Formula & Symmetry & Case & Theory & Result \\
\hline
ThMn2Al20 & Fd-3m & - & r²SCAN & mass per unit volume 3.90 g/cm^3; energy relative to the most stable decomposition products 8 meV/atom; cohesive energy (E$_{coh}$) 3.82 eV atom⁻¹; electronic density of states at the Fermi level N(E$_{F}$) 0.42 per eV per atom \\
BaRh$_{2}$P$_{2}$ & #139 & - & r²SCAN & mass per unit volume 6.79 g/cm^3; energy relative to the most stable decomposition products -95 meV/atom; cohesive energy (E$_{coh}$) 5.03 eV atom⁻¹; electronic density of states at the Fermi level N(E$_{F}$) 0.66 per eV per atom \\
CaMgZn & Pnma & - & PBEsol & calculated VBM–CBM gap 0.00 eV \\
Cs$_{2}$AgAlI$_{6}$ & #225 & - & r²SCAN+rVV10 & mean atomic volume 38.4 Å³ per atom \\
La$_{2}$Pd$_{3}$Ge$_{4}$ & #63 & - & a learned potential, Reuss's bound at 300 K, on a structure that the potential relaxed and DFT didn't & Reuss bulk modulus at 300 K from a machine-learning interatomic potential 107.6 GPa \\
Ca$_{3}$Pt & #63 & - & r²SCAN & net spin moment 0.00 μ_B/atom \\
Pt$_{3}$Bi$_{4}$Te$_{2}$ & #157 & - & optB86b-vdW & net spin moment 0.00 μ_B/atom \\
MgAg$_{8}$Sb & #83 & - & r²SCAN & calculated VBM–CBM gap 0.00 eV \\
LiMgCd & #63 & - & r²SCAN, from the optical spectrum & free-carrier plasma energy 6.66 eV \\
LiSi$_{2}$P$_{3}$ & #44 & - & LDA & 1/α at 30.4 nm (TDDFT) 242.1 nm; 1/α at 58.4 nm (TDDFT) 43.9 nm; R(30.4 nm) from TDDFT 0.16 %; R(58.4 nm) from TDDFT 6.6 %; α⁻¹(30.4 nm)/α⁻¹(58.4 nm) 5.5 \\
TlAs & R-3m & - & linear response in PBEsol & EPC constant λ 0.97 \\
Ba$_{5}$Nb$_{2}$Pd$_{4}$ & #123 & wavelength: 633, thickness: 10 & PBEsol, for the best-conducting or the mean polarisation & lowest plasmon energy (best-conducting or mean polarization) 8.37 eV \\